Simulation summary

With LAK on r2SCAN geometries, we obtain for an In atom (neighbours O at 2.01, 2.02, 2.13, 2.30 and 2.46 Å; nearest metal Zn at 3.18 Å; 3.83 Å from the defect) at interstitial H (charge +1; as a hydroxyl; nearest metals Ga at 2.3 Å, Ga at 2.7 Å, In at 2.8 Å, Zn at 2.9 Å and In at 3.0 Å) in amorphous InGaZnO4 generated with a cooling rate of 3 K/ps (remark: such values missed their lab check, which had only other elements; a learned potential made the glass; includes a lasting rearrangement of the glass) a quadrupole coupling C_Q of ¹¹⁵In of -321 MHz and a field-gradient asymmetry η of 0.87. Calculations on bis(ethylcyclopentadienyl)ruthenium adsorbed on a full inhibitor layer of butanoic acid (bound by nPrCOOH + OH* → C4H7O2* + H2O; 3.4 per nm²) on amorphous SiO2 surface bearing 4.1 OH groups per nm² (1.45 nm² surface unit cell) with optB88-vdW//r2SCAN+rVV10 (remark: not checked against measurements; one patch of a glass that a learned potential made; the slab has a lower form) yield a molecular adsorption energy (negative if bound) of -1.17 eV.